C₂GaV₃ (space group No. 194), germanium-for-gallium substitution (Ge_Ga), sublattice concentration 1/8 by PBEsol => average DOS within approximately ±0.4 eV of the Fermi level 0.548 states/eV per atom
Co₄In₃Ru (space group No. 123) by PBEsol => average DOS within approximately ±0.4 eV of the Fermi level 0.995 states/eV per atom, spin polarization near EF -25.86 %, maximum site-projected spin moment 1.383 Bohr magnetons
CdGdPd (space group No. 157), platinum-for-palladium substitution (Pt_Pd) (next to 6 Cd and 3 Gd), sublattice concentration 1/9 by PBEsol => average DOS within approximately ±0.4 eV of the Fermi level 1.004 states/eV per atom, spin polarization near EF -30.70 %, total spin moment per cell 64.45 Bohr magnetons, maximum site-projected spin moment 7.016 Bohr magnetons
Bi₂CuTi₄ (space group No. 15), neutral vacancy on the bismuth sublattice (V_Bi), supercell size: 28 atoms by HSE06 => average DOS within approximately ±0.4 eV of the Fermi level 0.859 states/eV per atom